First-principles data

We ran RPA@PBEsol on tetragonal MnNiSi4 (space group P4/mmm, #123) (remark: doubtful: it includes the strain energy of another functional's geometry) and found that its E_f is -0.19 eV/atom. When chalcopyrite-type zinc tin antimonide ((110) plane strained biaxially by -1%) is calculated with HSEsol+SOC, the calculated band gap is 0.38 eV. In the lab, unstrained ZnSnSb2 (chalcopyrite, I-42d) shows a band gap of 0.4 eV (298 K). We ran AM05 on tetragonal LaFe4Al8 (space group I4/mmm, #139) and found that its DOS within ~0.4 eV of EF is 0.631 states/eV per atom, its spin polarisation of the electronic states near the Fermi level is -34.63 % and its largest atomic spin magnetic moment is 1.546 μ_B. We ran PBEsol on tetragonal Sr2Pd3ZnGa4 (space group P-4m2, #115) and found that its stiffness matrix element C33 is 104.4 GPa, its stiffness matrix element C44 is 24.70 GPa, its polycrystalline Poisson's ratio ν (Hill average) is 0.389, its speed of sound (longitudinal, polycrystalline) is 3.914 km/s, its polycrystalline transverse sound velocity is 1.670 km/s and its Debye temperature derived from elastic moduli is 208.5 K. When orthorhombic Pb3CdSe4 (space group Amm2, #38) (pressurized to 4 GPa) is calculated with G0W0+BSE, the median optical transition energy is 2.925 eV. We ran PBEsol on tetragonal CoRh6Au (space group P4/mmm, #123) (remark: not the ground state) and found that its mass density is 13.30 g/cm³, its avg. NN distance rNN is 2.627 Å, its length of lattice vector a is 5.383 Å, its lattice constant c is 3.763 Å and its average distance from the Au site to its 12 nearest neighbors is 2.717 Å. When tetragonal Pd8CuAg (space group P4/m, #83) is calculated with MACE-MPA-0 (machine-learned potential), the volume per atom is 15.4 Å³/atom. When triclinic C28H14Br2N4 (space group P-1, #2) is calculated with rVV10, the bulk modulus B0 is 15 GPa.